Crystal	Space group	System	Method	Remark	Surface energy σ [J m-2]	observed
TlBiSeTe (11-20)	R3m	film 6.6 angstroms in thickness	PET-MAD-S 1.6 (machine-learned potential)	-	0.5	-
In3P2As (100)	I-4m2	film 8.5 angstroms in thickness	PBE	-	0.5	-
β-gallium oxide (100)	C2/m	film 11.9 angstroms in thickness	PBE+D3	doubtful: it includes the strain energy of another functional's geometry	0.7	-
Hg4ZnS5 (11-20)	R3m	film 6.2 angstroms in thickness	PBE	-	0.2	-
HgCd2ZnO4 (11-20)	P3m1	film 8.7 angstroms in thickness	r2SCAN	doubtful: it includes the strain energy of another functional's geometry	0.6	-
ZrN	P63/mmc	(11-20) surface, 11.1 Å film	PBE	doubtful: it includes the strain energy of another functional's geometry	2.5	-
L10 PdPt	P4/mmm	(101) surface, 11.4 Å film	PBE	-	1.4	-
Co3Al4	Cm	(010) surface, 6.8 Å film	PET-OMat-S (machine-learned potential)	-	2.0	-
hcp rhodium (0001)	P63/mmc	film 11.0 angstroms in thickness	revPBE	-	1.9	-
Ag3Cd (0001)	P63/mmc	film 7.1 angstroms in thickness	MACE-MPA-0 (machine-learned potential)	-	0.6	-
zinc-blende HgSe	F-43m	(110) surface, 19.9 Å film	Stillinger-Weber (force field)	-	0.5	-
PdAuSn2	P-3m1	(10-10) surface, 7.3 Å film	PET-OMAD-S (machine-learned potential)	-	0.8	-
CrMo3C2N2 (11-20)	P-6m2	film 5.6 angstroms in thickness	PET-OMAD-S (machine-learned potential)	-	2.7	-
ScInO3 (11-20)	R3c	film 10.8 angstroms in thickness	PBEsol	-	1.4	-
2H-ScCuO2 (11-20)	-	film 6.5 angstroms in thickness	PBE	-	0.9	-
CoNiB2 (100)	Pmn21	film 7.4 angstroms in thickness	MACE-MPA-0 (machine-learned potential)	-	2.6	-
Pt3Ge2 (100)	Cmcm	film 5.3 angstroms in thickness	PET-OMAD-S (machine-learned potential)	-	1.3	-
WMo6 (001)	C2/m	film 10.4 angstroms in thickness	PET-OMAD-S (machine-learned potential)	-	3.3	-
MgZn4O5 (110)	I4/mmm	film 6.4 angstroms in thickness	MACE-MPA-0+D3(BJ) (machine-learned potential)	-	1.1	-
rutile titanium dioxide (001)	-	film 7.4 angstroms in thickness	PET-MAD-S 1.6 (machine-learned potential)	-	1.9	TiO2 (rutile, P42/mnm): mean surface energy 2.2 J/m² (calorimetry)
germanium diselenide (110)	I-42d	film 15.0 angstroms in thickness	LDA	doubtful: it includes the strain energy of another functional's geometry	0.6	-
AgSe (110)	F-43m	film 6.3 angstroms in thickness	r²SCAN+D3(BJ)	-	0.5	-
silver sulfide (100)	Cmcm	film 9.2 angstroms in thickness	r²SCAN+D3(BJ)-ATM	doubtful: it includes the strain energy of another functional's geometry	0.4	-
Pd3Zn (0001)	P63/mmc	film 6.8 angstroms in thickness	PBEsol	doubtful: it includes the strain energy of another functional's geometry	1.6	-
LiIn	Pm-3m	(110) surface, 9.4 Å film	optB86b-vdW	doubtful: it includes the strain energy of another functional's geometry	0.6	-
MnCoB4 (110)	Pmm2	film 7.1 angstroms in thickness	r2SCAN	doubtful: it includes the strain energy of another functional's geometry	2.5	-
Fe3Co2Ni (110)	P4/mmm	film 4.1 angstroms in thickness	PBE	-	2.0	-
NaPb (110)	P4/mmm	film 4.8 angstroms in thickness	PBE+SOC	doubtful: it includes the strain energy of another functional's geometry	0.3	-
gold (110)	-	film 8.7 angstroms in thickness	PBEsol	-	1.2	Au (Fm-3m): mean surface energy 1.4 J/m² (solid-vapor)
HfMoN2 (11-20)	P-6m2	film 7.2 angstroms in thickness	PET-OMAD-S (machine-learned potential)	-	1.3	-
MoGeSi (100)	I4mm	film 8.2 angstroms in thickness	PBE	-	2.2	-
GeCSi6 (010)	Cm	film 3.7 angstroms in thickness	r2SCAN	-	1.0	-